Relaxed structures from a DFT study of an O dangling bond (backed by one Si) near the interface of amorphous SiO2 on monolayer MoS2

They can include metastable forms and reference structures, such as a clean host or a free molecule. Learned potentials proposed many of the starting structures, and made any amorphous part.

A reaction's end (H10Mo16O86S32Si41), relaxed in r2SCAN+rVV10:
185
Lattice="12.6898 0 0 0 10.9897 0 0 0 22.2049" pbc="T T T"
S 2.446 2.713 1.512
S 5.622 2.707 1.512
S 8.794 2.703 1.509
S 11.967 2.711 1.511
S 7.205 5.449 1.519
S 0.862 5.46 1.519
S 4.032 5.453 1.521
S 10.386 5.456 1.517
S 5.62 8.2 1.521
S 8.796 8.21 1.524
S 11.958 8.191 1.524
S 0.864 10.947 1.517
S 4.031 10.947 1.516
S 7.202 10.945 1.516
S 10.376 10.939 1.515
S 2.456 8.197 1.551
Mo 0.865 1.79 3.068
Mo 4.034 1.794 3.065
Mo 7.208 1.79 3.07
Mo 10.379 1.79 3.062
Mo 2.446 4.539 3.077
Mo 5.618 4.534 3.074
Mo 8.799 4.534 3.068
Mo 11.966 4.544 3.074
Mo 0.856 7.283 3.087
Mo 4.041 7.277 3.084
Mo 7.214 7.284 3.071
Mo 10.376 7.284 3.081
Mo 2.449 10.041 3.084
Mo 5.617 10.037 3.077
Mo 8.783 10.029 3.078
Mo 11.97 10.025 3.07
S 2.449 2.704 4.629
S 5.62 2.703 4.628
S 8.796 2.704 4.626
S 11.971 2.712 4.612
S 4.035 5.445 4.638
S 7.212 5.448 4.626
S 10.374 5.449 4.629
S 0.859 5.452 4.64
S 2.45 8.203 4.64
S 5.631 8.195 4.624
S 8.787 8.196 4.637
S 11.96 8.201 4.64
S 10.377 10.937 4.609
S 0.859 10.953 4.635
S 4.032 10.966 4.628
S 7.2 10.953 4.634
H 10.982 1.191 6.445
H 4.852 8.704 6.934
O 11.022 1.268 7.404
O 4.638 9.541 7.357
O 11.06 6.588 7.648
O 10.935 3.969 7.679
H 10.617 7.446 7.758
H 0.18 8.909 7.839
O 9.745 9.058 7.844
H 10.274 9.863 7.761
O 0.593 2.72 7.916
O 7.215 9.893 8.033
Si 11.65 2.59 8.102
H 0.364 9.594 8.067
Si 5.661 10.116 8.465
Si 10.808 5.316 8.594
O 5.265 0.677 8.674
Si 8.415 9.105 8.789
O 3.08 2.164 8.852
O 8.012 7.577 9.093
Si 1.527 2.361 9.208
O 9.315 5.312 9.244
O 5.493 3.151 9.431
Si 4.543 1.855 9.498
O 6.59 5.439 9.479
O 11.396 2.313 9.695
O 11.97 5.19 9.725
O 0.915 0.951 9.8
Si 8.022 6.124 9.786
O 5.541 9.338 9.874
O 4.024 5.135 10.25
O 8.739 9.829 10.188
O 1.299 3.521 10.335
Si 5.515 4.528 10.271
O 1.633 6.112 10.434
O 11.188 10.784 10.442
Si 12.133 1.11 10.493
Si 0.553 4.926 10.669
O 3.718 7.654 10.687
Si 3.123 6.214 11.035
O 4.397 1.555 11.083
Si 4.535 8.962 11.066
Si 9.699 10.73 11.092
O 9.1 1.255 11.158
O 3.458 10.146 11.303
O 8.088 6.103 11.407
O 5.849 4.381 11.86
O 12.428 1.502 12.04
O 10.535 6.021 11.988
Si 3.741 0.522 12.133
O 9.123 3.695 12.194
O 0.158 5.026 12.26
O 6.964 2.159 12.415
Si 8.588 2.177 12.39
Si 9.125 5.322 12.361
O 5.453 8.764 12.393
O 0.734 10.104 12.523
O 9.743 10.133 12.603
O 2.364 1.165 12.671
O 3.113 5.984 12.651
O 12.515 7.64 12.749
Si 0.839 0.693 12.907
Si 11.868 6.164 12.89
Si 6.041 3.321 13.058
O 4.771 0.113 13.323
Si 0.683 8.796 13.467
O 7.3 10.36 13.535
Si 5.778 9.848 13.559
O 9.045 1.38 13.749
O 4.64 2.804 13.7
O 2.204 8.248 13.693
Si 8.845 10.746 13.822
O 8.848 5.637 13.912
Si 2.767 6.761 14.028
O 6.858 3.932 14.329
O 11.394 6.021 14.439
O 0.464 0.898 14.457
O 1.586 6.032 14.897
O 4.128 6.861 14.918
O 0.052 9.297 14.891
O 5.528 9.135 14.977
Si 9.891 6.078 15.061
Si 4.046 2.864 15.213
O 2.803 3.861 15.221
O 9.331 10.138 15.219
O 9.319 7.516 15.529
Si 0.27 10.749 15.591
O 3.548 1.415 15.722
Si 6.752 3.697 15.93
Si 4.804 7.99 15.856
Si 1.788 4.844 15.987
O 5.18 3.437 16.233
O 9.905 5.031 16.292
Si 9.232 8.934 16.288
O 7.596 2.382 16.398
O 11.743 0.24 16.496
O 0.493 3.968 16.467
O 1.619 10.72 16.476
O 3.65 8.713 16.733
O 7.348 4.942 16.791
O 5.911 7.417 16.914
Si 2.665 0.863 16.959
O 7.847 9.153 17.128
O 2.43 5.469 17.346
O 10.512 8.947 17.257
Si 8.83 4.946 17.498
O 9.594 1.146 17.596
O 1.882 2.077 17.68
Si 8.352 2.136 17.825
Si 0.602 3.073 17.843
Si 11.151 0.858 17.858
O 3.641 0.115 18.005
Si 6.654 8.423 17.974
Si 3.842 9.501 18.14
O 11.967 2.222 18.197
O 8.943 3.567 18.334
O 9.142 6.195 18.448
O 5.429 9.35 18.553
O 12.652 8.536 18.73
Si 11.137 9.116 18.735
H 6.758 0.847 18.768
Si 2.099 5.277 18.939
O 7.329 1.598 18.954
O 0.964 4.103 19.041
O 11.247 10.721 19.033
O 2.705 8.924 19.13
O 7.384 7.829 19.291
H 3.951 4.146 19.487
O 1.532 6.63 19.581
Si 8.871 7.249 19.646
Si 1.304 8.227 19.603
O 10.085 8.337 19.711
O 3.442 4.911 19.764
O 8.85 6.548 21.096
O 0.934 8.78 21.072
H 8.079 6.037 21.358
H 1.613 8.717 21.755

A reaction's end (H10Mo16O86S32Si41), relaxed in r2SCAN+rVV10:
185
Lattice="12.6898 0 0 0 10.9897 0 0 0 22.2049" pbc="T T T"
S 2.466 2.708 1.51
S 5.642 2.703 1.511
S 8.814 2.699 1.507
S 11.987 2.706 1.51
S 4.052 5.449 1.519
S 7.224 5.445 1.518
S 0.881 5.456 1.517
S 10.405 5.452 1.515
S 2.476 8.193 1.549
S 5.64 8.196 1.52
S 8.815 8.205 1.522
S 11.977 8.187 1.523
S 0.884 10.943 1.515
S 4.051 10.943 1.514
S 7.222 10.941 1.515
S 10.396 10.935 1.513
Mo 0.885 1.786 3.067
Mo 4.054 1.79 3.063
Mo 7.228 1.785 3.068
Mo 10.399 1.786 3.061
Mo 2.466 4.535 3.075
Mo 5.638 4.53 3.073
Mo 8.819 4.53 3.066
Mo 11.985 4.54 3.072
Mo 0.875 7.278 3.084
Mo 4.061 7.273 3.082
Mo 7.233 7.28 3.07
Mo 10.396 7.279 3.079
Mo 2.469 10.037 3.082
Mo 5.637 10.033 3.075
Mo 8.803 10.025 3.076
Mo 11.99 10.021 3.068
S 2.469 2.7 4.627
S 5.64 2.699 4.627
S 8.816 2.7 4.624
S 11.99 2.707 4.611
S 0.878 5.447 4.638
S 4.054 5.441 4.636
S 7.232 5.444 4.625
S 10.394 5.445 4.627
S 2.469 8.199 4.638
S 5.65 8.192 4.623
S 8.807 8.192 4.636
S 11.98 8.197 4.638
S 0.878 10.949 4.633
S 7.22 10.949 4.632
S 10.398 10.933 4.607
S 4.052 10.962 4.625
H 10.983 1.19 6.442
H 4.846 8.699 6.936
O 11.017 1.27 7.401
O 4.634 9.538 7.354
O 11.057 6.589 7.649
O 10.93 3.97 7.678
H 10.612 7.446 7.758
H 0.17 8.921 7.827
O 9.74 9.057 7.844
H 10.269 9.862 7.76
O 0.588 2.72 7.915
O 7.209 9.892 8.032
Si 11.646 2.59 8.101
H 0.351 9.605 8.062
Si 5.655 10.115 8.463
Si 10.804 5.316 8.593
O 5.26 0.675 8.672
Si 8.409 9.104 8.789
O 3.075 2.163 8.852
O 8.006 7.576 9.094
Si 1.522 2.361 9.207
O 9.31 5.312 9.243
O 5.488 3.15 9.43
Si 4.538 1.853 9.496
O 6.586 5.438 9.478
O 11.391 2.312 9.694
O 11.965 5.189 9.726
O 0.91 0.95 9.799
Si 8.017 6.123 9.786
O 5.535 9.336 9.873
O 4.02 5.134 10.249
O 8.733 9.83 10.187
O 1.295 3.52 10.335
Si 5.51 4.527 10.27
O 1.628 6.111 10.434
O 11.183 10.784 10.441
Si 12.128 1.109 10.492
Si 0.548 4.925 10.669
O 3.713 7.653 10.687
Si 3.118 6.213 11.034
O 4.393 1.555 11.082
Si 4.53 8.961 11.065
Si 9.694 10.73 11.091
O 9.096 1.255 11.158
O 3.453 10.146 11.302
O 8.083 6.102 11.407
O 5.844 4.38 11.858
O 12.423 1.502 12.039
O 10.53 6.021 11.988
Si 3.736 0.521 12.132
O 9.119 3.695 12.194
O 0.153 5.025 12.26
O 6.959 2.158 12.415
Si 8.584 2.177 12.39
Si 9.12 5.321 12.361
O 5.449 8.764 12.391
O 0.73 10.103 12.522
O 9.738 10.132 12.602
O 2.36 1.165 12.669
O 3.109 5.983 12.651
O 12.511 7.639 12.749
Si 0.834 0.693 12.906
Si 11.863 6.164 12.89
Si 6.036 3.32 13.057
O 4.766 0.112 13.322
Si 0.679 8.795 13.466
O 7.296 10.36 13.534
Si 5.774 9.848 13.558
O 9.041 1.38 13.749
O 4.636 2.803 13.699
O 2.199 8.248 13.692
Si 8.84 10.745 13.822
O 8.844 5.637 13.912
Si 2.763 6.76 14.028
O 6.853 3.933 14.328
O 11.39 6.02 14.439
O 0.459 0.898 14.455
O 1.582 6.032 14.896
O 4.124 6.861 14.918
O 0.047 9.297 14.891
O 5.524 9.135 14.976
Si 9.887 6.077 15.061
Si 4.041 2.864 15.212
O 2.798 3.861 15.22
O 9.327 10.137 15.219
O 9.316 7.515 15.53
Si 0.265 10.749 15.59
O 3.544 1.415 15.721
Si 6.747 3.698 15.929
Si 4.8 7.99 15.856
Si 1.784 4.843 15.986
O 5.175 3.437 16.232
O 9.901 5.03 16.292
Si 9.228 8.934 16.288
O 7.59 2.382 16.397
O 11.739 0.24 16.496
O 0.489 3.968 16.466
O 1.615 10.72 16.475
O 3.646 8.713 16.733
O 7.344 4.942 16.79
O 5.907 7.417 16.913
Si 2.66 0.862 16.958
O 7.844 9.152 17.128
O 2.426 5.468 17.345
O 10.509 8.947 17.256
Si 8.825 4.946 17.498
O 9.589 1.146 17.594
O 1.877 2.076 17.679
Si 8.346 2.135 17.823
Si 0.597 3.072 17.842
Si 11.146 0.858 17.857
O 3.637 0.115 18.004
Si 6.65 8.422 17.973
Si 3.839 9.5 18.139
O 11.962 2.222 18.195
O 8.937 3.566 18.333
O 9.138 6.195 18.447
O 5.426 9.35 18.552
O 12.648 8.537 18.733
Si 11.133 9.116 18.735
H 6.754 0.845 18.767
Si 2.095 5.277 18.938
O 7.324 1.596 18.953
O 0.959 4.103 19.04
O 11.241 10.721 19.032
O 2.702 8.923 19.13
O 7.379 7.828 19.29
H 3.946 4.145 19.488
O 1.527 6.63 19.58
Si 8.866 7.248 19.646
Si 1.301 8.227 19.604
O 10.08 8.337 19.71
O 3.437 4.911 19.764
O 8.847 6.548 21.095
O 0.936 8.779 21.075
H 8.078 6.033 21.358
H 1.619 8.718 21.754

A reaction's end (H10Mo16O86S32Si41), relaxed in r2SCAN+rVV10:
185
Lattice="12.6898 0 0 0 10.9897 0 0 0 22.2049" pbc="T T T"
S 0.801 0.027 1.53
S 3.97 0.029 1.525
S 7.143 0.028 1.522
S 10.321 0.021 1.521
S 2.387 2.782 1.523
S 5.563 2.776 1.522
S 8.737 2.77 1.521
S 11.909 2.776 1.519
S 0.806 5.529 1.527
S 3.974 5.521 1.529
S 7.148 5.515 1.526
S 10.326 5.521 1.525
S 5.561 8.269 1.527
S 8.739 8.276 1.525
S 11.9 8.265 1.535
S 2.398 8.269 1.561
Mo 0.805 1.861 3.08
Mo 3.976 1.864 3.076
Mo 7.15 1.859 3.079
Mo 10.322 1.856 3.078
Mo 2.39 4.608 3.088
Mo 5.561 4.604 3.083
Mo 8.74 4.6 3.078
Mo 11.909 4.61 3.077
Mo 3.982 7.346 3.091
Mo 0.798 7.353 3.094
Mo 7.157 7.352 3.074
Mo 10.316 7.351 3.085
Mo 2.389 10.112 3.094
Mo 5.559 10.107 3.082
Mo 8.729 10.098 3.079
Mo 11.905 10.1 3.085
S 0.797 0.035 4.647
S 3.975 0.044 4.637
S 7.145 0.03 4.639
S 10.308 0.019 4.624
S 2.391 2.774 4.64
S 5.563 2.773 4.638
S 8.74 2.77 4.639
S 11.91 2.784 4.619
S 0.798 5.52 4.648
S 3.979 5.516 4.646
S 7.154 5.519 4.634
S 10.318 5.517 4.636
S 2.392 8.273 4.648
S 5.575 8.264 4.625
S 8.729 8.267 4.639
S 11.898 8.269 4.648
H 4.852 8.782 6.842
O 11.14 1.367 7.131
H 11.899 6.781 7.376
O 4.606 9.553 7.364
H 10.823 0.537 7.502
H 0.43 9.262 7.646
O 10.988 3.967 7.672
H 10.246 8.364 7.697
O 9.709 9.173 7.749
O 11.048 6.656 7.808
O 0.643 2.733 7.925
Si 11.701 2.565 8.05
O 7.2 9.86 8
H 0.219 9.149 8.351
Si 5.66 10.094 8.459
Si 10.843 5.263 8.643
O 5.298 0.658 8.707
Si 8.427 9.088 8.732
O 3.11 2.142 8.866
O 8.035 7.562 9.094
Si 1.557 2.332 9.216
O 9.34 5.301 9.227
O 5.517 3.139 9.437
Si 4.573 1.841 9.514
O 6.623 5.42 9.481
O 11.398 2.247 9.631
O 0.929 0.916 9.774
O 12.001 5.127 9.763
Si 8.048 6.117 9.785
O 5.541 9.297 9.86
O 8.735 9.821 10.138
Si 5.545 4.516 10.275
O 4.059 5.137 10.251
O 1.323 3.463 10.374
O 1.65 6.061 10.441
O 11.198 10.745 10.414
Si 12.144 1.068 10.463
Si 0.588 4.869 10.711
O 3.689 7.654 10.693
Si 3.141 6.197 11.04
O 9.12 1.232 11.134
O 4.419 1.561 11.102
Si 4.535 8.95 11.056
Si 9.7 10.698 11.053
O 3.474 10.152 11.285
O 8.13 6.08 11.404
O 5.876 4.369 11.864
O 12.433 1.472 12.008
O 10.573 5.981 11.995
Si 3.754 0.515 12.134
O 9.151 3.665 12.181
O 0.191 4.987 12.296
O 6.985 2.14 12.403
Si 8.609 2.147 12.372
Si 9.156 5.29 12.361
O 5.448 8.746 12.385
O 0.749 10.079 12.508
O 9.739 10.095 12.564
O 2.368 1.151 12.661
O 3.132 5.963 12.654
O 12.545 7.609 12.746
Si 0.843 0.671 12.887
Si 11.896 6.136 12.909
Si 6.064 3.3 13.055
O 4.774 0.093 13.327
Si 0.705 8.775 13.46
O 7.306 10.337 13.517
Si 5.783 9.827 13.552
O 9.067 1.344 13.726
O 4.661 2.787 13.695
O 2.226 8.233 13.689
Si 8.856 10.71 13.793
O 8.877 5.6 13.913
Si 2.786 6.744 14.029
O 6.883 3.905 14.327
O 0.457 0.879 14.432
O 11.414 6.009 14.455
O 1.602 6.02 14.896
O 4.147 6.84 14.918
O 0.066 9.279 14.878
O 5.543 9.114 14.971
Si 9.907 6.052 15.069
Si 4.063 2.852 15.207
O 2.82 3.85 15.211
O 9.348 10.1 15.187
O 9.32 7.484 15.532
Si 0.278 10.734 15.574
O 3.563 1.404 15.715
Si 6.77 3.676 15.929
Si 4.82 7.972 15.854
Si 1.805 4.828 15.983
O 5.195 3.425 16.228
O 9.924 5.007 16.302
Si 9.242 8.913 16.275
O 7.606 2.357 16.398
O 11.753 0.223 16.481
O 0.508 3.951 16.456
O 1.632 10.71 16.451
O 3.664 8.695 16.728
O 7.367 4.92 16.789
Si 2.676 0.848 16.948
O 5.929 7.402 16.91
O 7.859 9.146 17.112
O 10.524 8.931 17.24
O 2.446 5.447 17.343
Si 8.845 4.921 17.506
O 9.605 1.119 17.588
O 1.891 2.059 17.671
Si 11.164 0.838 17.846
Si 8.363 2.108 17.824
Si 0.612 3.056 17.834
O 3.648 0.097 17.995
Si 6.671 8.414 17.965
Si 3.855 9.484 18.134
O 11.976 2.205 18.182
O 8.954 3.538 18.335
O 9.152 6.167 18.459
O 5.444 9.34 18.542
O 12.671 8.514 18.701
Si 11.156 9.095 18.717
H 6.777 0.811 18.771
Si 2.11 5.257 18.937
O 7.342 1.567 18.953
O 0.971 4.085 19.032
O 11.268 10.699 19.018
O 2.719 8.906 19.125
O 7.405 7.825 19.279
H 3.941 4.103 19.513
O 1.545 6.613 19.574
Si 8.886 7.237 19.645
Si 1.314 8.21 19.59
O 10.108 8.316 19.695
O 3.448 4.886 19.766
O 8.855 6.557 21.103
O 0.924 8.767 21.051
H 8.071 6.075 21.383
H 1.585 8.706 21.752

A reaction's end (H10Mo16O86S32Si41), relaxed in r2SCAN+rVV10:
185
Lattice="12.6898 0 0 0 10.9897 0 0 0 22.2049" pbc="T T T"
S 0.793 0.012 1.533
S 3.963 0.014 1.528
S 7.136 0.012 1.527
S 10.313 0.006 1.525
S 2.38 2.767 1.526
S 5.556 2.761 1.526
S 8.73 2.755 1.524
S 11.901 2.761 1.522
S 0.799 5.515 1.53
S 3.967 5.506 1.533
S 7.14 5.5 1.53
S 10.318 5.506 1.528
S 5.554 8.254 1.531
S 8.731 8.262 1.53
S 11.892 8.25 1.538
S 2.39 8.254 1.565
Mo 0.798 1.846 3.083
Mo 3.968 1.849 3.079
Mo 7.142 1.844 3.083
Mo 10.315 1.841 3.081
Mo 2.382 4.593 3.091
Mo 5.553 4.588 3.086
Mo 8.733 4.585 3.082
Mo 11.901 4.595 3.08
Mo 0.791 7.338 3.097
Mo 3.975 7.331 3.095
Mo 7.149 7.337 3.079
Mo 10.308 7.336 3.088
Mo 2.382 10.097 3.097
Mo 5.551 10.092 3.086
Mo 8.722 10.084 3.083
Mo 11.897 10.085 3.089
S 3.967 0.029 4.64
S 7.138 0.015 4.643
S 10.301 0.005 4.629
S 2.383 2.759 4.643
S 5.555 2.758 4.642
S 8.732 2.755 4.642
S 11.902 2.77 4.621
S 3.971 5.501 4.65
S 7.147 5.503 4.637
S 10.31 5.502 4.639
S 5.567 8.249 4.63
S 8.722 8.252 4.644
S 0.79 0.02 4.65
S 0.791 5.505 4.651
S 2.384 8.258 4.652
S 11.891 8.254 4.651
H 4.852 8.78 6.852
O 11.132 1.37 7.136
H 11.889 6.779 7.358
O 4.609 9.555 7.368
H 10.827 0.535 7.508
H 0.406 9.291 7.606
O 10.987 3.97 7.673
H 10.247 8.369 7.7
O 11.043 6.659 7.803
O 9.71 9.178 7.751
O 0.641 2.735 7.924
O 7.201 9.867 8.004
Si 11.698 2.568 8.052
H 0.226 9.166 8.319
Si 5.662 10.101 8.462
Si 10.842 5.267 8.641
O 5.296 0.664 8.706
Si 8.428 9.094 8.734
O 3.109 2.148 8.866
O 8.035 7.567 9.095
Si 1.556 2.338 9.216
O 9.34 5.306 9.228
O 5.516 3.145 9.438
Si 4.572 1.846 9.514
O 6.623 5.425 9.481
O 11.398 2.253 9.634
O 0.929 0.922 9.778
O 12.001 5.136 9.761
Si 8.047 6.122 9.786
O 5.544 9.307 9.865
O 8.737 9.825 10.141
Si 5.544 4.522 10.276
O 4.058 5.142 10.252
O 1.322 3.472 10.372
O 1.651 6.07 10.441
O 11.199 10.752 10.418
Si 12.145 1.075 10.467
Si 0.588 4.878 10.71
O 3.692 7.66 10.694
Si 3.142 6.204 11.04
O 9.12 1.238 11.137
O 4.418 1.565 11.102
Si 4.536 8.957 11.059
Si 9.7 10.704 11.057
O 3.474 10.156 11.289
O 8.129 6.086 11.405
O 5.876 4.375 11.864
O 12.434 1.48 12.011
O 10.572 5.987 11.995
Si 3.753 0.521 12.136
O 9.151 3.672 12.182
O 0.19 4.995 12.295
O 6.985 2.146 12.405
Si 8.609 2.154 12.374
Si 9.156 5.296 12.362
O 5.447 8.752 12.389
O 0.749 10.086 12.509
O 9.739 10.101 12.568
O 2.369 1.158 12.663
O 3.132 5.97 12.655
O 12.544 7.616 12.747
Si 0.843 0.678 12.889
Si 11.896 6.143 12.908
Si 6.064 3.306 13.056
O 4.774 0.1 13.328
Si 0.704 8.782 13.461
O 7.306 10.343 13.52
Si 5.783 9.834 13.555
O 9.066 1.35 13.728
O 4.661 2.794 13.697
O 2.225 8.239 13.69
Si 8.855 10.717 13.796
O 8.877 5.607 13.913
Si 2.786 6.751 14.03
O 6.883 3.912 14.328
O 0.457 0.886 14.435
O 11.414 6.015 14.454
O 1.602 6.026 14.897
O 4.146 6.847 14.919
O 0.066 9.286 14.88
O 5.542 9.121 14.974
Si 9.907 6.059 15.07
Si 4.063 2.858 15.209
O 2.82 3.856 15.213
O 9.348 10.107 15.19
O 9.321 7.492 15.533
Si 0.278 10.741 15.576
O 3.564 1.41 15.717
Si 6.77 3.683 15.93
Si 4.819 7.978 15.857
Si 1.805 4.834 15.985
O 5.196 3.431 16.229
O 9.925 5.015 16.302
Si 9.242 8.92 16.277
O 7.607 2.364 16.399
O 11.753 0.229 16.484
O 0.508 3.957 16.458
O 1.632 10.716 16.453
O 3.663 8.7 16.731
O 7.367 4.926 16.79
Si 2.677 0.854 16.95
O 5.928 7.408 16.913
O 7.858 9.151 17.115
O 10.524 8.937 17.243
O 2.446 5.454 17.345
Si 8.845 4.928 17.506
O 9.605 1.127 17.59
O 1.892 2.066 17.673
Si 11.164 0.844 17.849
Si 8.363 2.115 17.826
Si 0.612 3.062 17.836
O 3.648 0.103 17.997
Si 6.67 8.419 17.967
Si 3.854 9.49 18.137
O 11.976 2.211 18.184
O 8.955 3.546 18.336
O 9.152 6.174 18.459
O 5.443 9.345 18.545
O 12.671 8.52 18.704
Si 11.156 9.101 18.72
H 6.776 0.82 18.772
Si 2.111 5.264 18.938
O 7.342 1.575 18.954
O 0.972 4.091 19.034
O 11.268 10.705 19.02
O 2.718 8.913 19.128
O 7.404 7.83 19.282
H 3.945 4.113 19.511
O 1.546 6.619 19.576
Si 8.886 7.242 19.647
Si 1.314 8.216 19.593
O 10.107 8.323 19.698
O 3.449 4.894 19.767
O 8.856 6.56 21.103
O 0.923 8.772 21.055
H 8.073 6.074 21.38
H 1.582 8.705 21.756

A reaction's end (H10Mo16O86S32Si41), relaxed in HSE06+D3(BJ):
185
Lattice="12.6898 0 0 0 10.9897 0 0 0 22.2049" pbc="T T T"
S 0.821 0.091 1.529
S 3.991 0.093 1.524
S 7.165 0.091 1.524
S 10.341 0.084 1.522
S 2.407 2.844 1.524
S 5.585 2.84 1.525
S 8.758 2.834 1.524
S 11.928 2.839 1.522
S 0.826 5.59 1.528
S 3.995 5.582 1.53
S 7.168 5.576 1.533
S 10.347 5.584 1.529
S 5.583 8.331 1.528
S 8.761 8.338 1.528
S 11.919 8.326 1.536
S 2.417 8.331 1.56
Mo 0.825 1.924 3.062
Mo 3.996 1.927 3.057
Mo 7.171 1.922 3.062
Mo 10.343 1.918 3.06
Mo 2.41 4.671 3.068
Mo 5.581 4.666 3.067
Mo 8.762 4.663 3.063
Mo 11.929 4.672 3.061
Mo 0.818 7.414 3.073
Mo 4.003 7.408 3.07
Mo 7.179 7.414 3.057
Mo 10.338 7.414 3.068
Mo 2.409 10.175 3.071
Mo 5.579 10.17 3.062
Mo 8.75 10.16 3.06
Mo 11.926 10.161 3.065
S 0.819 0.096 4.606
S 3.995 0.108 4.595
S 7.167 0.092 4.599
S 10.33 0.08 4.585
S 2.41 2.836 4.601
S 5.583 2.834 4.601
S 8.761 2.832 4.601
S 11.93 2.845 4.582
S 0.82 5.581 4.608
S 3.997 5.579 4.608
S 7.175 5.582 4.598
S 10.34 5.58 4.6
S 2.412 8.336 4.603
S 5.594 8.327 4.584
S 8.75 8.33 4.6
S 11.921 8.333 4.608
H 4.875 8.902 6.708
O 11.128 1.422 7.096
O 4.58 9.601 7.298
H 1.252 7.611 7.386
H 10.751 0.618 7.454
H 11.981 6.884 7.602
O 10.969 4.005 7.689
H 10.172 8.312 7.705
O 9.636 9.12 7.737
O 11.072 6.691 7.849
O 0.62 2.762 7.925
Si 11.68 2.599 8.042
O 7.148 9.857 7.998
H 1.248 7.413 8.107
Si 5.606 10.106 8.43
O 5.261 0.665 8.721
Si 10.83 5.295 8.66
Si 8.37 9.086 8.734
O 3.076 2.15 8.88
O 7.969 7.577 9.149
Si 1.522 2.34 9.213
O 9.321 5.342 9.222
Si 4.536 1.843 9.529
O 5.478 3.141 9.466
O 6.614 5.396 9.509
O 11.37 2.246 9.612
O 0.89 0.918 9.745
O 11.978 5.14 9.785
Si 8.022 6.121 9.808
O 5.441 9.273 9.798
O 8.696 9.858 10.111
Si 5.525 4.513 10.306
O 4.053 5.157 10.281
Si 12.114 1.069 10.445
O 1.281 3.457 10.381
O 11.155 10.758 10.41
O 1.635 6.044 10.454
Si 0.562 4.865 10.727
O 3.638 7.657 10.75
Si 4.498 8.957 11.045
Si 9.658 10.714 11.043
O 9.085 1.247 11.143
O 4.378 1.555 11.112
Si 3.116 6.191 11.072
O 3.443 10.153 11.294
O 8.116 6.066 11.424
O 5.848 4.363 11.893
O 12.418 1.456 11.987
O 10.551 5.979 12.015
Si 3.72 0.511 12.144
O 9.145 3.665 12.211
O 0.166 4.991 12.308
O 5.464 8.786 12.337
O 6.976 2.159 12.447
Si 8.595 2.153 12.393
Si 9.141 5.286 12.385
O 0.729 10.065 12.522
O 9.687 10.091 12.543
O 2.337 1.137 12.676
O 3.089 5.944 12.68
O 12.508 7.609 12.769
Si 0.811 0.66 12.884
Si 11.872 6.134 12.924
Si 6.051 3.312 13.094
O 4.742 0.09 13.33
Si 0.676 8.768 13.478
Si 5.765 9.837 13.536
O 7.279 10.36 13.537
O 9.065 1.335 13.73
O 4.657 2.792 13.741
O 2.184 8.206 13.714
Si 8.834 10.707 13.789
O 8.865 5.601 13.933
Si 2.752 6.726 14.054
O 0.401 0.879 14.418
O 6.862 3.929 14.362
O 11.397 5.998 14.467
O 1.588 5.998 14.937
O 4.122 6.83 14.92
O 5.516 9.091 14.932
O 0.046 9.285 14.891
Si 9.896 6.05 15.087
O 9.338 10.084 15.17
Si 4.066 2.858 15.252
O 2.816 3.841 15.259
O 9.32 7.483 15.544
Si 0.263 10.743 15.571
O 3.585 1.412 15.769
Si 4.804 7.968 15.837
Si 6.763 3.69 15.96
Si 1.796 4.813 16.025
O 5.194 3.442 16.266
O 9.914 5.016 16.324
Si 9.228 8.914 16.272
O 7.596 2.367 16.416
O 1.634 10.726 16.413
O 11.761 0.225 16.505
O 0.505 3.933 16.496
O 3.658 8.697 16.711
O 7.367 4.922 16.826
O 5.916 7.403 16.887
Si 2.669 0.839 16.966
O 7.837 9.145 17.093
O 10.496 8.942 17.252
O 2.428 5.434 17.385
Si 8.845 4.916 17.533
O 9.602 1.124 17.583
O 1.874 2.032 17.701
Si 8.362 2.106 17.832
Si 11.154 0.835 17.861
Si 0.606 3.036 17.869
Si 6.655 8.408 17.945
O 3.612 0.066 18.019
Si 3.836 9.457 18.13
O 11.967 2.194 18.212
O 8.958 3.529 18.347
O 9.157 6.141 18.506
O 5.425 9.319 18.534
O 12.645 8.517 18.721
Si 11.131 9.096 18.726
H 6.782 0.808 18.781
O 7.351 1.556 18.963
Si 2.084 5.25 18.974
O 11.241 10.697 19.03
O 0.971 4.058 19.069
O 2.703 8.852 19.103
O 7.395 7.815 19.251
H 3.927 4.135 19.578
O 1.485 6.597 19.592
Si 1.291 8.197 19.597
Si 8.866 7.237 19.657
O 10.085 8.317 19.7
O 3.421 4.911 19.815
O 8.809 6.595 21.126
O 0.944 8.775 21.056
H 8.022 6.13 21.415
H 1.61 8.695 21.747
